rVV10 predicts that monoclinic InAl2Se3 (C2/m) has a formation energy per atom of -0.62 eV/atom.